Calculations on Ti3Mn intermetallic in Immm (at a pressure of 3 GPa) with r2SCAN+rVV10 yield an average volume per atom of 14.7 A^3/atom.

Calculations on the magnesium silicide MgSi in Cmcm with DFT-HSE06 yield an average volume per atom of 18.7 A^3/atom.

With PET-OMat-S+D3(BJ) (machine-learned potential), we obtain for YCuSSe in P3m1 an average volume per atom of 21.2 A^3/atom.

With N12-SX, we obtain for Y2CuPt in Fm-3m an average volume per atom of 21.1 A^3/atom.

With DFT-r2SCAN, we obtain for Mg2Pd intermetallic in I4/mcm an average volume per atom of 18.8 A^3/atom.

Calculations on NiCd2Zn3O6 in R3 with DFT-r2SCAN yield an average volume per atom of 13.1 A^3/atom.

With MACE-MPA-0 (machine-learned potential), we obtain for Ga3BN2P2 in P-4m2 an average volume per atom of 13.8 A^3/atom.

With r2SCAN+D3(BJ)-ATM, we obtain for the magnesium niobium oxide Mg5NbO6 in C2/m an average volume per atom of 9.7 A^3/atom.